Calculated properties

DFT-HSE06 gives Bi substituting for Ge (site 2 of 9) in Sn2Ge9Si5 (Cm) (1 in 27) an energy of substitution of 1.70 eV.

PET-OMAD-S+D3(BJ) (machine-learned potential) gives a substitutional Si impurity at the In site in monoclinic AlIn2Sc3N6 (P2/m, monoclinic) (1 in 4) an energy of substitution of -1.58 eV.

DFT-r2SCAN gives a substitutional Pb impurity at the Si site in tetragonal FeRuY2Si2 (P-4m2, tetragonal) (1 in 8) an energy of substitution of 1.92 eV.

SCAN+rVV10 gives a substitutional P impurity at the N site (site 2 of 8) in monoclinic Al7InN8 (Pm, monoclinic) (1 in 16) (remark: doubtful: it includes the strain energy of another functional's geometry) an energy of substitution of 3.49 eV.